Computed values

With r2SCAN+rVV10 shifted to the HSE06 gap, we obtain for Cu2CrSe4 (I-42m) a calculated absorption onset energy minus bandgap of 0.29 eV, an optical absorption edge at 10 μm⁻¹ (direct transitions only) of 1.50 eV, an absorption coefficient at 589 nm from direct transitions of 38 per μm and a theoretical maximum power conversion efficiency of a 0.5 μm thick solar cell from direct absorption of 22.2 %.